Simulation summary

| Formula | Space group | Theory | Voigt–Reuss–Hill shear modulus [GPa] | VRH Young's modulus [GPa] | Elastic modulus C11 [GPa] | Elastic modulus C12 [GPa] | Elastic modulus C13 [GPa] | Elastic modulus C33 [GPa] |
|---|---|---|---|---|---|---|---|---|
| Pb2Hg6SeSTe6 | R3m | PET-OMat-S (machine-learned potential) | 5.12 | 14.47 | 36.85 | 21.01 | 22.13 | 49.95 |